Calculated properties

compound  space group  case  functional  remark  result
CuInSn  R-3m  -  PBEsol  -  density of states within about 0.2 eV of the Fermi level 0.378 states/eV per atom; Drude plasma energy (mean over directions) 7.420 eV; Drude plasma energy (in the basal plane) 7.345 eV; Drude plasma energy (along c) 7.568 eV; resistivity times mean free path, ρλ (mean over directions) 10.31 10⁻¹⁶ Ω m²; resistivity times mean free path, ρλ (in the basal plane) 10.30 10⁻¹⁶ Ω m²
Mg4SSe2Te  R3m  -  PBEsol  -  mean electron mass 0.20 m_e
CaRuPtSi₂  I-4m2  -  HSE06  -  lowest optical phonon at the zone centre (negative if imaginary) 148.3 cm⁻¹
Ca₂PtPd  Fm-3m  -  LDA  -  volume 19.7 Å³/atom
HgLaScCd  F-43m  -  LDA  -  theoretical band gap 0.00 eV
CrFe₂Pd₂  I4/mmm  -  PBEsol+DMFT  -  largest lasting moment of a d shell in the paramagnet 2.736 μB; largest instantaneous moment of a d shell 3.313 μB
C15 TiCr₂  -  -0.5% [111] uniaxial strain  EV93  -  density of states within about 0.2 eV of the Fermi level 0.521 states/eV per atom
LuAgF₄  P4/mmm  -  PET-MAD-S 1.6 (machine-learned potential)  -  lowest optical phonon at the zone centre (negative if imaginary) 92.67 cm⁻¹
Pt₂CuAu  I4/mmm  -  PET-OMAD-S (machine-learned potential)  -  lowest optical phonon at the zone centre (negative if imaginary) 93.08 cm⁻¹
Sc₂HfN  Immm  -  HSE06  -  energy of formation -0.98 eV/atom
Ta₂MoLi  P4/mmm  -  r²SCAN+SOC  -  density of states within about 0.2 eV of the Fermi level 0.739 states/eV per atom; mean Fermi velocity 3.639 10⁵ m/s
W₇Ir  Pm-3  -  PET-MAD-S 1.6 (machine-learned potential)  -  lowest optical phonon at the zone centre (negative if imaginary) 102.3 cm⁻¹
NaAuAl₂Se₄  I-4  -  HSE06  -  theoretical band gap 1.98 eV
In₂Ga₄AsP₃Sb₂  C2  -  PBEsol  -  volume 24.9 Å³/atom
HfAuGa  F-43m  -  HSE06  -  volume 20.0 Å³/atom
NiTa₂S₂O₄  Cm  -  HSE06  -  volume 14.4 Å³/atom
InGeBi  Cm  -  r²SCAN  doubtful: this method may have relaxed the cell to another structure than the given one  density of states within about 0.4 eV of the Fermi level 0.491 states/eV per atom; highest zone-centre vibration of the computed cell 109.6 cm⁻¹
Rh₆CuNiAl₄  I4/mmm  -  HSE06  doubtful: the cell and its end members may not have kept one structure  energy of mixing from Rh3CuAl2 and Rh3NiAl2 in the P4/mmm structure -6.742 meV/atom
Cd₄PbS₃Se₂  Imm2  -  r²SCAN  -  density 5.286 g/cm³; mean distance to the nearest neighbour 2.595 Å; lattice constant a 4.277 Å; lattice constant b 21.86 Å; lattice constant c 6.123 Å; mean distance from the Pb site to its 4 nearest neighbours 2.848 Å
In₂Ga₅P₇  R3m  -  HSEsol  -  volume 21.3 Å³/atom
GaAlO₃  P2₁/m  -  r²SCAN  -  energy of formation -2.62 eV/atom
CdZr₃N  Pmmm  -  r²SCAN+rVV10  -  density of states within about 0.2 eV of the Fermi level 0.564 states/eV per atom
TaCo  Pm-3m  on the lattice of VCo  HSE06  -  net moment 0.92 μB/atom
Nb5Bi  Cmmm  -  r²SCAN+D3(BJ)-ATM  -  volume 18.8 Å³/atom